At the r2SCAN+rVV10 level, Tl2USe2S2 (Immm, no. 71) shows an enthalpy of formation of -0.9 eV/atom.

According to r²SCAN, Ba2PtSn (P21/m, no. 11) (remark: elastically unstable) has an elastic tensor component C44 of -3.0 GPa, an elastic tensor component C55 of 14.3 GPa, an elastic tensor component C66 of -2.0 GPa, an elastic tensor component C15 of -3.6 GPa, an elastic tensor component C25 of -5.0 GPa and an elastic tensor component C35 of -2.6 GPa.

At the r²SCAN level, FeCuSb2 (P-3m1, no. 164) shows a real part ε_1 of the complex permittivity for 633 nm light of -9.0 and an Im(ε) at 633 nm of 26.

At the r²SCAN level, TiMnGe (Pnma, no. 62) shows a Ti 3d PDOS at E_F (states/eV/Ti atom) of 0.36, a Mn 3d PDOS at E_F (states/eV/Mn atom) of 0.21, a Ge 4s PDOS at E_F (states/eV/Ge atom) of 0.003 and a Ge 4p PDOS at E_F (states/eV/Ge atom) of 0.039.

At the r²SCAN level, ZnInGaSn (F-43m, no. 216) shows an enthalpy of formation of 0.2 eV/atom.

At the r2SCAN+U level, Ba4Mn2O7 (Cmce, no. 64) shows a magnitude of the Mn quadrupole coupling constant of 21.0 MHz and a highest Mn NQR frequency of 5.61 MHz.

According to r2SCAN shifted to the HSE06 gap, NaNpTiO5 (C2/c) has a refractive index (589 nm, nearly ⊥ bc plane) of 1.93, a n (E ∥ b, λ = 589 nm) of 1.97 and a 589 nm refractive index for polarization 8° off the c-axis of 2.09.

At the r²SCAN level, Ni12GeSb3 (P4/mmm, no. 123) shows a maximum ρλ over the transport axes of 18.7 ×10⁻¹⁶ Ω m².

According to r2SCAN+U, Na2FeCl4 (Pbam, no. 55) has an elastic tensor component C44 of 18.5 GPa, an elastic tensor component C55 of 11.2 GPa and an elastic tensor component C66 of 16.1 GPa.

According to r²SCAN, Zr2RhZn2In6 (P4/mmm, no. 123) has a volume-specific absorption cross-section σ_abs/V of a small sphere in H₂O (400–700 nm) of 12 μm²/μm³ and a volume-specific absorption cross-section σ_abs/V of a small sphere in H₂O (700–1350 nm) of 5.4 μm²/μm³.

At the r²SCAN level, Ca6N3IBr2 (P-3m1, no. 164) shows a splitting of the top two valence bands of 0.00 eV.

According to r²SCAN, CoRh2Ga4 (R-3m) has a Co 3d PDOS at E_F (states/eV/Co atom) of 1.04, a Rh 4d PDOS at E_F (states/eV/Rh atom) of 0.46, a Ga 4s PDOS at E_F (states/eV/Ga atom) of 0.037 and a Ga 4p PDOS at E_F (states/eV/Ga atom) of 0.26.

According to r²SCAN, Sr3Zn2In (Cmmm, no. 65) has a closest Sr–Zn contact distance of 3.36 Å and a closest Sr–In contact distance of 3.42 Å.

According to r2SCAN+rVV10, K5PdAuO2 (P4/mmm, no. 123) has an O 2p electron count per atom (filled states) of 5.2 and an O 2p-band center vs. VBM (occupied states) of -2.12 eV.

At the r²SCAN level, Sr2Cu3AlGe4 (P-4m2, no. 115) shows a Sr 4d PDOS at E_F (states/eV/Sr atom) of 0.23, a Cu 3d PDOS at E_F (states/eV/Cu atom) of 0.14, an Al 3p PDOS at E_F (states/eV/Al atom) of 0.077, a Ge 4s PDOS at E_F (states/eV/Ge atom) of 0.030 and a Ge 4p PDOS at E_F (states/eV/Ge atom) of 0.42.

According to r2SCAN + spin-orbit coupling, C7H24NNaO5S2 (P-1, no. 2) has a band gap E_g including spin-orbit coupling (r2SCAN) of 2.96 eV.